{"formula": "tetragonal Hf4RuRh3", "sg": "I4/mmm, no. 139", "case": "tantalum substituting for hafnium, substitution level 1/16", "xc": "r2SCAN+SOC", "substitution energy [eV]": 1.25}
{"formula": "Ti3AlB4", "sg": "Pmmm", "case": "In substituting for Al, 1 in 4", "xc": "HSE06", "substitution energy [eV]": 1.17}
{"formula": "rock-salt ScSe", "sg": "Fm-3m", "case": "Ta substituting for Sc, 1 in 16", "xc": "PET-OMAD-S (machine-learned potential)", "substitution energy [eV]": 3.61}
{"formula": "cubic Mn2CoGe", "sg": "F-43m, no. 216", "case": "aluminum substituting for germanium, substitution level 1/8", "xc": "BEEF-vdW", "remark": "doubtful: it includes the strain energy of another functional's geometry", "substitution energy [eV]": -0.54}
{"formula": "monoclinic Ba2AlTe4", "sg": "P2_1/m, no. 11", "case": "arsenic substituting for tellurium (site 1 of 3), substitution level 1/16", "xc": "r2SCAN", "remark": "doubtful", "substitution energy [eV]": 1.91}
{"formula": "cubic V6AlSn", "sg": "Pm-3, no. 200", "case": "cadmium substituting for aluminum, substitution level 1/4", "xc": "PBEsol", "substitution energy [eV]": 1.61}
{"formula": "trigonal Ag3In4Sn", "sg": "P3m1, no. 156", "case": "lead substituting for tin, substitution level 1/4", "xc": "HSE06", "remark": "doubtful: it includes the strain energy of another functional's geometry", "substitution energy [eV]": 0.02}
{"formula": "orthorhombic Y2Pt3NiGe4", "sg": "C222, no. 21", "case": "aluminum substituting for germanium (site 2 of 3), substitution level 1/12", "xc": "TM", "remark": "doubtful: it includes the strain energy of another functional's geometry", "substitution energy [eV]": -0.66}
{"formula": "trigonal Cd3Hg3S4Se2", "sg": "P3m1, no. 156", "case": "arsenic substituting for selenium (next to 4 Cd), substitution level 1/6", "xc": "PET-OMat-S (machine-learned potential)", "substitution energy [eV]": 1.90}
{"formula": "cubic Mn3Co", "sg": "Pm-3m, no. 221", "case": "iridium substituting for cobalt, substitution level 1/8", "xc": "MS0", "remark": "doubtful: it includes the strain energy of another functional's geometry", "substitution energy [eV]": -0.25}
{"formula": "trigonal ordered In0.5Ga0.5P0.375As0.625", "sg": "P3m1, no. 156", "case": "aluminum substituting for gallium (site 3 of 4), substitution level 1/12", "xc": "SCAN+rVV10", "remark": "doubtful: it includes the strain energy of another functional's geometry", "substitution energy [eV]": -0.47}
{"formula": "rhombohedral InGaZnO4 (IGZO)", "sg": "R3m, no. 160", "case": "calcium substituting for indium, substitution level 1/4", "xc": "PBEsol", "substitution energy [eV]": -1.04}
{"formula": "tetragonal La5GaTe8", "sg": "I-4, no. 82", "case": "yttrium substituting for lanthanum (site 2 of 2), substitution level 1/10", "xc": "r2SCAN", "substitution energy [eV]": 0.75}
{"formula": "orthorhombic Mg6ZnGa", "sg": "Fmmm, no. 69", "case": "indium substituting for magnesium (next to 2 Ga, 8 Mg and 2 Zn), substitution level 1/24", "xc": "PBEsol", "remark": "doubtful: it relaxed to a cell whose proportions differ from the given one's by over 8%", "substitution energy [eV]": -0.11}
{"formula": "tetragonal LiNi2P2", "sg": "I4/mmm, no. 139", "case": "cadmium substituting for lithium, substitution level 1/5", "xc": "WC", "remark": "doubtful: it includes the strain energy of another functional's geometry", "substitution energy [eV]": 1.63}
{"formula": "orthorhombic Ca5Ga3", "sg": "Fmmm, no. 69", "case": "strontium substituting for calcium (4-fold site), substitution level 1/20", "xc": "HSE06", "remark": "doubtful: it includes the strain energy of another functional's geometry", "substitution energy [eV]": 0.20}
{"formula": "tetragonal ZrNi2Si2", "sg": "P4/nmm, no. 129", "case": "tungsten substituting for zirconium, substitution level 1/8", "xc": "MACE-MPA-0 (machine-learned potential)", "substitution energy [eV]": 3.39}
{"formula": "FePt5", "sg": "P-62m", "case": "Ni substituting for Fe, 1 in 6", "xc": "PET-OMat-S (machine-learned potential)", "substitution energy [eV]": 0.63}
{"formula": "monoclinic Ti3Nb2C4", "sg": "C2/m, no. 12", "case": "boron substituting for carbon (next to 1 Nb and 5 Ti), substitution level 1/12", "xc": "r2SCAN+rVV10", "substitution energy [eV]": 1.11}
{"formula": "triclinic Ca4Cu", "sg": "P-1, no. 2", "case": "lithium substituting for copper, substitution level 1/6", "xc": "PBEsol", "substitution energy [eV]": 0.37}
{"formula": "W4Ag", "sg": "I4/m", "case": "Pd substituting for Ag, 1 in 5", "xc": "LDA", "remark": "doubtful: it includes the strain energy of another functional's geometry", "substitution energy [eV]": -1.09}
{"formula": "trigonal Bi5SbS4Te5", "sg": "P3m1, no. 156", "case": "bromine substituting for sulfur (site 1 of 4), substitution level 1/12", "xc": "PET-OMat-S+D3(BJ) (machine-learned potential)", "substitution energy [eV]": -0.31}
{"formula": "orthorhombic Sr2Au3Zn4Al", "sg": "C222, no. 21", "case": "gallium substituting for gold (5-fold site), substitution level 1/9", "xc": "optB88-vdW", "remark": "doubtful: it includes the strain energy of another functional's geometry", "substitution energy [eV]": 0.68}
{"formula": "Nb3Mn2Ru", "sg": "P4/mmm", "case": "W substituting for Nb (next to 8 Mn and 6 Nb), 1 in 12", "xc": "HSE06", "substitution energy [eV]": 1.01}
{"formula": "RuAl2", "sg": "Fddd", "case": "Au substituting for Al, 1 in 16", "xc": "LAK", "remark": "doubtful: it includes the strain energy of another functional's geometry", "substitution energy [eV]": 2.69}
{"formula": "monoclinic Ca2Cr2O5", "sg": "Cm, no. 8", "case": "magnesium substituting for chromium (4-fold site), substitution level 1/8", "xc": "HSE06", "remark": "not the ground state", "substitution energy [eV]": -1.56}
{"formula": "trigonal LaPdPb", "sg": "P31m, no. 157", "case": "indium substituting for lead, substitution level 1/9", "xc": "HSE06", "remark": "doubtful: it includes the strain energy of another functional's geometry", "substitution energy [eV]": -0.13}
{"formula": "triclinic InGa5Sb6", "sg": "P1, no. 1", "case": "cadmium substituting for indium, substitution level 1/4", "xc": "r2SCAN", "remark": "doubtful", "substitution energy [eV]": 0.48}
{"formula": "Ta2GaC MAX phase", "sg": "P6_3/mmc, no. 194", "case": "zinc substituting for gallium, substitution level 1/8", "xc": "r2SCAN+SOC", "remark": "doubtful: it includes the strain energy of another functional's geometry", "substitution energy [eV]": 0.38}
{"formula": "triclinic MgHg5SeTe5", "sg": "P1, no. 1", "case": "phosphorus substituting for tellurium (site 2 of 5), substitution level 1/15", "xc": "r2SCAN+D3(BJ)", "substitution energy [eV]": 1.10}
{"formula": "cubic Ti3In", "sg": "Pm-3n, no. 223", "case": "cadmium substituting for indium, substitution level 1/8", "xc": "MS-PBEl", "remark": "doubtful: it includes the strain energy of another functional's geometry", "substitution energy [eV]": 0.55}
{"formula": "ScRuPtSn", "sg": "I-4m2", "case": "Ge substituting for Sn, 1 in 8", "xc": "PBEsol", "substitution energy [eV]": 0.18}